First-principles data

the gas-phase reaction Pt(dmap)2 → Pt(dmap) + dmap (dmap: 1-dimethylamino-2-propoxo) was studied in PBE0-D3(BJ), where its length of the Pt-O bond to the dissociating ligand before dissociation equals 2.001 Å, its length of the Pt-N bond to the dissociating ligand before dissociation equals 2.047 Å, its Σ(Wiberg-Mayer bond orders) to the leaving ligand equals 0.91, its Bader charge of the leaving ligand in the reactant equals -0.39 e and its electronic dissociation energy to unrelaxed fragments equals 563 kJ mol⁻¹.